amorphous SiO2 with 4.1 OH per nm², (tert-butyl)phosphine adsorbed, 1.45 nm² cell, gas at 10 Pa | transition-state theory on ωB97M-V//r2SCAN+rVV10 (remark: not checked against measurements; one patch of a glass that a learned potential made; the slab has a lower form) | log10 of the equilibrium fractional coverage by the intact molecule, ignoring reactions (250 °C): -5.4
polar dissociation of gaseous H2NCH2CH2NH2 under electron impact (positive ion: rearranged NH2CH2CH2⁺, negative ion: NH2⁻), parent molecule: ethylenediamine | CCSD(T)//ωB97X-D3(BJ) (remark: not checked against measurements) | thermochemical threshold energy at 0 K: 8.18 eV